We ran rev-vdW-DF2 on iPr-amd adsorbed on Al/Cu-terminated η2-CuAl(001) (axes b < c < a) (iPr-amd: N,N'-diisopropylacetamidinate) and found that its d$_{min}$(N–Al), adsorbate N to surface Al is 1.94 Å, its maximum C-C bond length within the adsorbate is 1.53 Å and its longest intra-adsorbate C-N bond length is 1.50 Å.